First-principles data

Calculations on the gas-phase dissociation GaMe2Br → GaMe2 + Br with CCSD(T)//ωB97X-D3(BJ) (remark: not checked against measurements) yield an energy required to break the bond at T = 0 K of 4.14 eV. With B2GP-PLYP-D3(BJ)//ωB97X-D3(BJ), we obtain for the gas-phase dissociation AlH2(nPr) → AlH2 + nPr (remark: not checked against measurements) an energy required to break the bond at T = 0 K of 3.21 eV. With PBE0-D3(BJ)//ωB97X-D3(BJ), we obtain for the gas-phase dissociation RhMe(CO)4 → RhMe(CO)3 + CO (remark: not checked against measurements) an energy required to break the bond at T = 0 K of 0.64 eV. Calculations on cleavage of the GeI–H bond in gas-phase GeHI with B2GP-PLYP-D3(BJ)//ωB97X-D3(BJ) (remark: not checked against measurements) yield an energy required to break the bond at T = 0 K of 2.65 eV. With PBE0-D3(BJ)//ωB97X-D3(BJ), we obtain for the gas-phase dissociation Al(NEtMe)2 → Al(NEtMe) + NEtMe (remark: not checked against measurements) an energy required to break the bond at T = 0 K of 1.95 eV. With CCSD(T)//ωB97X-D3(BJ), we obtain for cleavage of the SiH$_{3}$–F bond in gas-phase SiH$_{3}$F (remark: not checked against measurements) an energy required to break the bond at T = 0 K of 6.44 eV. With r2SCAN-D4//ωB97X-D3(BJ), we obtain for cleavage of the LaI(OH)–I bond in gas-phase LaI$_{2}$(OH) (remark: not checked against measurements) an energy required to break the bond at T = 0 K of 3.89 eV. Calculations on the gas-phase dissociation SiMe2(iBu) → SiMe2 + iBu with B2GP-PLYP-D3(BJ)//ωB97X-D3(BJ) (remark: not checked against measurements) yield an energy required to break the bond at T = 0 K of 2.59 eV. Calculations on the gas-phase dissociation CoCp(N2) → Co(N2) + Cp with r2SCAN-D4//ωB97X-D3(BJ) (remark: not checked against measurements; a ground state's spin is unsure) yield an energy required to break the bond at T = 0 K of 3.81 eV. Calculations on the gas-phase dissociation Pd(allyl)H → Pd(allyl) + H with CCSD(T)//ωB97X-D3(BJ) (remark: not checked against measurements) yield an energy required to break the bond at T = 0 K of 2.88 eV. With r2SCAN-D4//ωB97X-D3(BJ), we obtain for cleavage of the PdI–I bond in gas-phase PdI$_{2}$ (remark: not checked against measurements; includes a large, rough spin-orbit shift) an energy required to break the bond at T = 0 K of 1.85 eV. Calculations on the gas-phase dissociation ReO2H → Re(O)H + O with PBE0-D3(BJ)//ωB97X-D3(BJ) (remark: not checked against measurements; a ground state's spin is unsure) yield an energy required to break the bond at T = 0 K of 6.73 eV. With r2SCAN-D4//ωB97X-D3(BJ), we obtain for cleavage of the ZnH–Br bond in gas-phase ZnHBr (remark: not checked against measurements) an energy required to break the bond at T = 0 K of 4.07 eV. With r2SCAN-D4//ωB97X-D3(BJ), we obtain for the gas-phase dissociation AlMe2(OAc) → AlMe2 + OAc (remark: not checked against measurements) an energy required to break the bond at T = 0 K of 5.61 eV. With r2SCAN-D4//ωB97X-D3(BJ), we obtain for the gas-phase dissociation MoO2(OMe) → MoO2 + OCH3 (remark: not checked against measurements) an energy required to break the bond at T = 0 K of 4.35 eV. Calculations on the gas-phase dissociation CF3OCF=CF2 → CF2CFO + CF3 (parent molecule: perfluoro(methyl vinyl ether)) with CCSD(T)//ωB97X-D3(BJ) (remark: not checked against measurements) yield an energy required to break the bond at T = 0 K of 2.47 eV.